PbCd5S3Se3 (space group Cm), neutral Se interstitial, 36-atom cell by GW (G0W0@r2SCAN) -> calculated largest energy gap near the Fermi level 1.810 eV, calculated energy separation between the highest filled and lowest empty states 1.810 eV
monoclinic Ca2CrPO7 (space group Cm, No. 8), Va_O⁰ (site 2 of 5), 33-atom cell by HSE06 (remark: doubtful) -> calculated largest energy gap near the Fermi level 2.231 eV
monoclinic Pb3Zr2TiO9 (space group Cm, No. 8), Sn_Zr, 1 in 6 by DD-RSH-CAM -> calculated largest energy gap near the Fermi level 4.816 eV, calculated energy separation between the highest filled and lowest empty states 4.816 eV
ScF3 (space group Pm-3m) by M06-SX -> calculated largest energy gap near the Fermi level 9.882 eV, calculated energy separation between the highest filled and lowest empty states 9.882 eV
orthorhombic Ag2SnSiTe4 (space group Fmm2, No. 42), Au_Sn, 1 in 4 by HSE06 -> calculated largest energy gap near the Fermi level 0.600 eV, calculated energy separation between the highest filled and lowest empty states 0.000 eV
orthorhombic MgAl2O4 (space group Cmcm, No. 63), Ag_Mg, 1 in 10 by DD-r2SCANH (remark: doubtful) -> calculated largest energy gap near the Fermi level 4.398 eV
Ba3SrTa2O9 (space group P63/m), neutral Sr-on-Ba antisite (12-fold site), 30-atom cell by HSE06 -> calculated largest energy gap near the Fermi level 5.259 eV, calculated energy separation between the highest filled and lowest empty states 5.259 eV
Sc3IrO6 (space group R-3), neutral Ir vacancy (site 2 of 2), 40-atom cell by r²SCAN (remark: doubtful: two programs disagree under PBEsol) -> calculated largest energy gap near the Fermi level 2.541 eV
4H-ZnS, W_Zn (site 1 of 2), 1 in 16 by DD-RSH-CAM -> calculated largest energy gap near the Fermi level 2.198 eV, calculated energy separation between the highest filled and lowest empty states 1.461 eV; vs experiment: undoped ZnS (4H, P63mc): band gap 3.85 eV
monoclinic NaBiZr2O6 (space group C2/m, No. 12), Na_i⁰, 30-atom cell by r²SCAN -> calculated largest energy gap near the Fermi level 2.003 eV, calculated energy separation between the highest filled and lowest empty states 0.974 eV
tetragonal SnS2 (space group I41/amd, No. 141), Ta_Sn, 1 in 8 by r²SCAN -> calculated largest energy gap near the Fermi level 0.801 eV, calculated energy separation between the highest filled and lowest empty states 0.000 eV; vs experiment: undoped SnS2 (P-3m1): band gap 2.2 eV (298 K, direct)
cubic Rb2HgC4N4 (space group Fd-3m, No. 227), P_C, 1 in 16 by DD-r2SCANH (remark: doubtful) -> calculated largest energy gap near the Fermi level 4.769 eV
rhombohedral Y2ScAlO6 (space group R-3, No. 148) by r2SCAN+rVV10 -> calculated largest energy gap near the Fermi level 4.967 eV, calculated energy separation between the highest filled and lowest empty states 4.967 eV
Cu2InAlSSe3 (space group P1), neutral Xe interstitial, 40-atom cell by B3PW91 -> calculated largest energy gap near the Fermi level 1.616 eV, calculated energy separation between the highest filled and lowest empty states 1.616 eV
chalcopyrite AgAlSe2 (space group I-42d, No. 122), Lu_Ag, 1 in 8 by HSE06 -> calculated largest energy gap near the Fermi level 2.176 eV, calculated energy separation between the highest filled and lowest empty states 0.000 eV; vs experiment: undoped AgAlSe2 (chalcopyrite, I-42d): band gap 2.55 eV
cubic Ca2Nb2O7 (space group Fd-3m, No. 227), K_Ca, 1 in 8 by HSE06 -> calculated largest energy gap near the Fermi level 1.948 eV, calculated energy separation between the highest filled and lowest empty states 0.442 eV, total spin moment per cell 1 μ_B, largest atomic spin magnetic moment 0.470 μ_B; vs experiment: undoped Ca2Nb2O7 (phase not stated): band gap 4.3 eV (powder)